Calculated properties

crystal	space group	case	experiment	theory	result
Mg2HgCdSe4	P3m1	-	-	MACE-MPA-0 (machine-learned potential)	volume 28.9 Å³ per atom
Li8AgAuBr6	Immm	-	-	PBEsol	hole mass (harmonic mean over directions) 0.319 m_e
ZrNbGa	I4/mmm	under uniaxial strain of +3% in the [110] direction	-	r2SCAN	lattice constant a 3.907 Å; lattice constant c 15.12 Å; density 7.309 g/cm³; mean distance to the nearest neighbour 2.767 Å; shortest distance from Nb to its first shell of neighbours 2.717 Å; longest distance from Nb to its first shell of neighbours 2.821 Å
Sr3CuMoO6	C2/c	-	-	HSE06	magnetic moment 0.09 μB per atom
Mo16AgAu	C2/m	-	-	r2SCAN	volume 15.9 Å³ per atom
IrCo5Ni	Cmmm	-	-	MACE-MPA-0 (machine-learned potential)	shear modulus (Hill average) 111.6 GPa; Young's modulus (Hill average) 286.3 GPa; highest zone-centre vibration of the computed cell 221.9 cm⁻¹; energy relative to the I4mm order -31.74 meV/atom; Poisson's ratio (Hill average) 0.283; longitudinal speed of sound in a polycrystal 5.727 km/s
V10Ru	C2/m	biaxially strained by -1% in the (001) plane	-	r2SCAN	longest distance from V to its first shell of neighbours 2.636 Å; strain normal to the (001) plane 1.412 %
Hf2SnSSe5	P3m1	-	-	HSE06+D3	volume 25.5 Å³ per atom
CrPt3Se8	C2/m	-	-	rev-vdW-DF2	magnetic moment 0.23 μB per atom
Fe3Si2	R-3m	-2.25% biaxial strain in the (0001) plane	-	AM05	magnetic moment 0.90 μB per atom
BeTiIrGa	F-43m	-	-	PET-OMAD-S (machine-learned potential)	elastic constant C11 177.4 GPa; elastic constant C12 184.1 GPa; elastic constant C44 86.83 GPa
Si2HfVN4	R3m	-	-	PET-OMat-S (machine-learned potential)	formation energy -0.67 eV per atom
SbAl2B2As5	R3m	-	-	PET-OMat-S (machine-learned potential)	volume 21.0 Å³ per atom
MoRh6Ga	P4/mmm	under uniaxial strain of +1.2% in the [100] direction	-	HSE06	volume 13.8 Å³ per atom
ordered HgSe0.8Te0.2	R3m	biaxially strained by +3% in the (0001) plane	-	SOGGA11	energy relative to the unstrained cell 10.75 meV/atom; mean in-plane stress, positive in tension 1.723 GPa
MgIn2Se2S2	C2	-	-	mTASK	hole mass (harmonic mean over directions) 0.701 m_e
PbZnSbF	P4/nmm	-	-	SevenNet-0 (machine-learned potential)	shear modulus (Hill average) 7.41 GPa; Young's modulus (Hill average) 21.05 GPa; elastic constant C11 59.48 GPa; elastic constant C12 30.12 GPa; elastic constant C13 39.52 GPa; elastic constant C33 65.41 GPa
Pt2Ni	C2/m	-	-	EAM (force field)	volume 13.5 Å³ per atom
FePtPdNi	Pmm2	biaxially strained by -2.4% in the (100) plane	-	PBEsol	volume 12.8 Å³ per atom
Mo2TaNbAs6	Cm	at 3 GPa	-	HISS	computed band gap 0.00 eV
L12 PdCu3	Pm-3m	under uniaxial strain of -1.5% in the [110] direction	-	PBEsol	energy relative to the unstrained cell 1.710 meV/atom; uniaxial stress, positive in tension -2.950 GPa
Fe4Pt3Mn	Pmmm	-	-	r2SCAN+rVV10	density of states within about 0.2 eV of the Fermi level 0.573 states/eV per atom; spin polarisation near the Fermi level -47.20 %; largest spin moment on one atom 3.824 μB
NbCo3	I4/mmm	at 1.5 GPa	NbCo3 (C15, Fd-3m) at ambient pressure: saturation moment per atom 0.128 μB	PBEsol	magnetic moment 0.46 μB per atom
Pb2Cd2SnS5	I4mm	+0.5% biaxial strain in the (110) plane	-	r2SCAN	energy relative to the unstrained cell 0.306 meV/atom; mean in-plane stress, positive in tension 0.548 GPa